{"formula": "HgSTe4", "sg": "Pmmn", "xc": "DFT (PBE)", "remark": "doubtful", "average DOS within approximately ±0.4 eV of the Fermi level [states/eV per atom]": 0.593}
{"formula": "intermetallic Mg₅Al", "sg": "P2/m", "xc": "LDA (VWN)", "average DOS within approximately ±0.4 eV of the Fermi level [states/eV per atom]": 0.390}